{"formula": "bare (110) face of tungsten", "case": "reaction MoF6 → MoF5* + F* at a full inhibitor layer of butanethiol (bound by BuSH → C4H9* + S* + ½ H2; 2.7 per nm²), lateral cell area: 1.48 nm²", "xc": "r2SCAN+rVV10", "remark": "an unconfirmed saddle; its electronic state is in doubt; the inhibitors move aside, over an unknown barrier", "q_Bader of the reacting Mo atom at the transition state [e]": 2.62, "q_Bader of the reacting F atom at the transition state [e]": -0.69}
{"formula": "Cu(111) surface, no adsorbates or surface termination groups", "case": "reaction MoCl5 → MoCl4* + Cl* (dissociative adsorption), 0.88 nm² slab cell", "xc": "r2SCAN+rVV10", "Bader charge of reacting Mo (TS) [e]": 1.49, "Bader charge of reacting Cl (TS) [e]": -0.55}
{"formula": "4H-SiC(0001) surface with one OH group bonded to each topmost Si", "case": "reaction O-H* + MoO2Cl2 → O-MoO2Cl* + HCl, lateral cell area: 0.98 nm²", "xc": "r2SCAN+rVV10", "remark": "on the hexagonally stacked one of this polytype's two terraces", "q_Bader of the reacting Mo atom at the transition state [e]": 2.62, "q_Bader of the reacting Cl atom at the transition state [e]": -0.60}
{"formula": "bare (110) face of molybdenum", "case": "reaction SiH3(NiPr2) → SiH3* + NiPr2* (SiH3(NiPr2) = (diisopropylamino)silane), lateral cell area: 1.12 nm²", "xc": "r2SCAN+rVV10", "q_Bader of the reacting Mo atom at the transition state [e]": 0.44, "q_Bader of the reacting Si atom at the transition state [e]": 1.32, "q_Bader of the reacting N atom at the transition state [e]": -1.12}
{"formula": "adsorbate-free α-MoO₃(010)", "case": "ligand transfer O* + Hacac → O-H* + acac*, which hands acac to a top Mo atom (originally bonded to 6 O), lateral cell area of 1.29 nm²", "xc": "r2SCAN+rVV10", "remark": "the slab may be too thin", "q_Bader(Mo, reacting atom) at the TS [e]": 2.82, "q_Bader(H, reacting atom) at the TS [e]": 0.64}
{"formula": "bare C54-TiSi2(001)", "case": "reaction MoO2(acac)2 → MoO(acac)2* + O* (with further changes of bonds; MoO2(acac)2 = bis(acetylacetonato)dioxomolybdenum), 1.57 nm² cell", "xc": "r2SCAN+rVV10", "remark": "other bonds change too; the slab has a lower form", "q_Bader of the reacting Mo atom at the transition state [e]": 1.42, "q_Bader of the reacting O atom at the transition state [e]": -1.44}
{"formula": "O-bound bis(tert-butylimido)(dimethylamido)molybdenum fragment from the reaction of Mo(NtBu)2(NMe2)2 with surface O-H (byproduct HNMe2) on amorphous Al₂O₃ having 7.2 OH per nm²", "case": "reaction Mo(NtBu)2(NMe2)* + H2 → MoH(NtBu)(NHtBu)(NMe2)*, lateral cell area: 2.22 nm²", "xc": "r2SCAN+rVV10", "remark": "one patch of a glass that a learned potential made; the precursor's own reaction is doubtful; the slab has a lower form", "q_Bader of the reacting Mo atom at the transition state [e]": 2.35, "q_Bader of the reacting N atom at the transition state [e]": -1.08}
{"formula": "amorphous Ta₂O₅ with 4.7 OH/nm²", "case": "reaction O-H* + MoOF4 → O-MoOF3* + HF, lateral cell area: 1.27 nm²", "xc": "r2SCAN+rVV10", "remark": "one patch of a glass that a learned potential made; the slab has a lower form", "q_Bader of the reacting Mo atom at the transition state [e]": 2.92, "q_Bader of the reacting F atom at the transition state [e]": -0.74}
{"formula": "bare (0001) face of ruthenium", "case": "reaction MoO2Cl2 → MoOCl2* + O* at a full inhibitor layer of acetic acid (bound by AcOH → C2H3O2* + ½ H2; 7.6 per nm²), less one molecule per cell,, lateral cell area: 1.57 nm²", "xc": "r2SCAN+rVV10", "remark": "an unconfirmed saddle", "q_Bader of the reacting Mo atom at the transition state [e]": 2.25, "q_Bader of the reacting O atom at the transition state [e]": -0.96}
{"formula": "amorphous SiO2 with 4.1 OH per nm²", "case": "reaction O-H* + MoO2Cl2 → O-MoO2Cl* + HCl at a full inhibitor layer of benzotriazole (bound by benzotriazole + OH* → C6H4N3* + H2O; 2.1 per nm²), less one molecule per cell,, 1.45 nm² cell", "xc": "r2SCAN+rVV10", "remark": "one patch of a glass that a learned potential made; the reference layer relaxed to a lower form; the slab has a lower form", "q_Bader of the reacting Mo atom at the transition state [e]": 2.57, "q_Bader of the reacting Cl atom at the transition state [e]": -0.56}